First-principles data

At the r2SCAN+rVV10 level, a loss peak (mostly the scissor of NH2 bonded to Hf and Si) in the infrared difference spectrum (after less before, reacting groups only, field normal to the surface, 20 cm-1 line width) of the step N-Hf(NH2)(NMe2)2* + NH3 → N-Hf(NH2)2(NMe2)* + HNMe2 (earlier: Hf(NMe2)4 binds at N-H and loses NMe2 as HNMe2, then NH3 replaces the grafted group's NMe2 with NH2, releasing HNMe2) on β-Si3N4(0001) covered with NH2 (6.0 nm⁻²) and NH (6.0 nm⁻²) (simulation cell of 1.5 nm²) (remark: not checked against measurements; the product may have lower forms) shows a loss of infrared intensity per cell, expressed as that of a single line of equal height of 2.6 km/mol. According to r2SCAN+rVV10, a loss peak (mostly the symmetric N-H stretch of NH2 bonded to Si) in the infrared difference spectrum (after less before, reacting groups only, field normal to the surface, 20 cm-1 line width) of the step N-H* + SiMe3(NMe2) → N-SiMe3* + HNMe2 on Si(100)-(2×1), with one NH2 and one H on each dimer, and every NH2 on the same side of the row (1.2 nm² cell) (remark: not checked against measurements; the product may have lower forms) has a loss of infrared intensity per cell, expressed as that of a single line of equal height of 6.7 km/mol. According to r2SCAN+rVV10, a loss peak (mostly the scissor of NH2 bonded to two Mo) in the infrared difference spectrum (after less before, reacting groups only, field normal to the surface, 20 cm-1 line width) of the step NH2* → NH* + H* (earlier: NH2 is adsorbed alone) on clean Mo(110) (simulation cell of 1.1 nm²) (remark: not checked against measurements; the product may have lower forms) has a loss of infrared intensity per cell, expressed as that of a single line of equal height of 32 km/mol.